First-principles data

Compound  System  Theory  Remark  Change in adsorption energy from the clean surface (positive if weaker) [eV]
SiH3SiH2 on Ru(10-15) + 2.4 Me-amd/nm² precoverage  1.69 nm² cell, Me-amd: N,N'-dimethylacetamidinate  rev-vdW-DF2  this method missed its lab check on clean surfaces; an adsorbate has partly split; an adsorbed state may be short-lived; the clean surface was searched harder than the layer; the clean surface's cell may differ in width  0.26